Calculated properties

Ti2Ru5GaB2 (space group P4/mbm) by DFT-r2SCAN → ⟨q_Bader⟩(Ti) 1.54 e, ⟨q_Bader⟩(Ru) -0.57 e, ⟨q_Bader⟩(Ga) 0.32 e, ⟨q_Bader⟩(B) -0.27 e
Ce3PdPt2Sn3 (space group P-62m, no. 189) by DFT-r2SCAN → ⟨q_Bader⟩(Ce) 1.49 e, ⟨q_Bader⟩(Pd) -0.97 e, ⟨q_Bader⟩(Pt) -1.57 e, ⟨q_Bader⟩(Sn) -0.12 e
Rb2NaPaTe4 (space group P2/m) by r2SCAN+rVV10 → ⟨q_Bader⟩(Rb) 0.78 e, ⟨q_Bader⟩(Na) 0.85 e, ⟨q_Bader⟩(Pa) 1.94 e, ⟨q_Bader⟩(Te) -1.09 e
CsCu2IBrCl (space group P21/m, no. 11) by r2SCAN+rVV10 → ⟨q_Bader⟩(Cs) 0.85 e, ⟨q_Bader⟩(Cu) 0.45 e, ⟨q_Bader⟩(I) -0.38 e, ⟨q_Bader⟩(Br) -0.67 e, ⟨q_Bader⟩(Cl) -0.70 e
AgFeV2O7 (space group P-1, no. 2) by r2SCAN+U → ⟨q_Bader⟩(Ag) 0.74 e, ⟨q_Bader⟩(Fe) 2.02 e, ⟨q_Bader⟩(V) 2.30 e, ⟨q_Bader⟩(O) -1.05 e
BiAlOsO6 (space group P312) by DFT-r2SCAN → ⟨q_Bader⟩(Bi) 2.12 e, ⟨q_Bader⟩(Al) 2.59 e, ⟨q_Bader⟩(Os) 2.53 e, ⟨q_Bader⟩(O) -1.21 e
K4V(CN)6 (space group P21/c, no. 14) by DFT-r2SCAN → ⟨q_Bader⟩(K) 0.88 e, ⟨q_Bader⟩(V) 1.62 e, ⟨q_Bader⟩(C) 0.67 e, ⟨q_Bader⟩(N) -1.53 e
Mn4Pt15Al (space group P4/mmm, no. 123) by DFT-r2SCAN → ⟨q_Bader⟩(Mn) 1.12 e, ⟨q_Bader⟩(Pt) -0.45 e, ⟨q_Bader⟩(Al) 2.19 e
La7PtCl12 (space group R-3) by r2SCAN+rVV10 → ⟨q_Bader⟩(La) 1.72 e, ⟨q_Bader⟩(Pt) -2.68 e, ⟨q_Bader⟩(Cl) -0.78 e
La2GaAl3 (space group Pmm2, no. 25) by DFT-r2SCAN → ⟨q_Bader⟩(La) 1.41 e, ⟨q_Bader⟩(Ga) -1.96 e, ⟨q_Bader⟩(Al) -0.29 e
RaHAt (space group P4/nmm, no. 129) by r2SCAN+rVV10 → ⟨q_Bader⟩(Ra) 1.48 e, ⟨q_Bader⟩(H) -0.73 e, ⟨q_Bader⟩(At) -0.74 e
TaP4 (space group C2/c, no. 15) by DFT-r2SCAN → ⟨q_Bader⟩(Ta) 1.42 e, ⟨q_Bader⟩(P) -0.35 e
NiCu4Ga (space group C2/m) by DFT-r2SCAN → ⟨q_Bader⟩(Ni) -0.14 e, ⟨q_Bader⟩(Cu) -0.04 e, ⟨q_Bader⟩(Ga) 0.30 e
Mg5ZnSn (space group P4/mmm) by DFT-r2SCAN → ⟨q_Bader⟩(Mg) 1.39 e, ⟨q_Bader⟩(Zn) -3.76 e, ⟨q_Bader⟩(Sn) -3.17 e
C15H18N2O (space group P-1, no. 2) by r2SCAN+rVV10 → ⟨q_Bader⟩(C) 0.19 e, ⟨q_Bader⟩(H) 0.06 e, ⟨q_Bader⟩(O) -1.17 e, ⟨q_Bader⟩(N) -1.33 e
La2Rh2Zn (space group C2/c, no. 15) by DFT-r2SCAN → ⟨q_Bader⟩(La) 1.30 e, ⟨q_Bader⟩(Rh) -1.20 e, ⟨q_Bader⟩(Zn) -0.19 e